PET-OMat-S (machine-learned potential) gives Ta2MnFe in Fm-3m (remark: without LO-TO splitting) an ω_max(Γ) of 238 cm-1.

PBEsol+D3 gives a Sb-for-Ge substitution in Si4C3Ge in Amm2 (1 out of 4) a near-Fermi-level density of states (DOS, window half-width ≈ 0.4 eV) of 0.105 states/eV per atom.

DFT (PBEsol) gives a (010) film of Sc3RhGaAl2Sn2 (about 12 Å thick ({10-10} on the underlying hexagonal axes), with Hf for the outermost Sc) an E_vac − E_F of 3.9 eV.

r2SCAN meta-GGA gives the (100) surface of Mn3Al2B2 in Cmmm (4.3 Å thick film) a surface energy σ of 2.3 J/m2.

HSE06+D3(BJ) predicts that a neutral missing Se atom in W2S3Se in Imm2 (24-atom supercell, referenced to the pure elements) (remark: doubtful: it includes the strain energy of another functional's geometry) has a formation energy of 3.7 eV.

PET-MAD-S 1.6 (machine-learned potential) predicts that Mg3Zr2TaZn3Sn3 in P-1 has an average volume per atom of 19 Å³ per atom.

r2SCAN meta-GGA gives the (100) surface of Ti6IrCo in I4/mmm (4.3 Å film) a theoretical E_g of 0.0 eV.

r2SCAN meta-GGA gives a neutral In vacancy (next to 3 Ga, 2 In and 7 Mg) in Mg4In3Ga2 in C2/m (36-atom cell) an average outward breathing displacement of the defect's nearest neighbours of -0.083 Å and a largest displacement magnitude among host-lattice atoms of 0.285 Å.

r2SCAN meta-GGA gives a neutral In-on-Sn antisite in Ba5In2Sn in Fmmm (32-atom cell) a near-Fermi-level density of states (DOS, window half-width ≈ 0.4 eV) of 0.987 states/eV per atom.

Experiment gives SiO2 (phase not stated) a formation enthalpy of -910.7 kJ/mol (298 K). r2SCAN meta-GGA gives SiO2 in C2/m a formation energy from the elements of -3.0 eV/atom.

r2SCAN meta-GGA gives CaP2 in P21/m (remark: doubtful: the cells may differ in a second way, such as a distortion that only some of them made, so their differences needn't come from the stated change) a Voigt–Reuss–Hill shear modulus of 36.60 GPa and a Hill Young's modulus E_H of 91.05 GPa.

SG4 predicts that a Si-for-As substitution in In2AlAs2Sb in I-4m2 (1 out of 10) (remark: doubtful) has a ΔE_sub of 1.3 eV.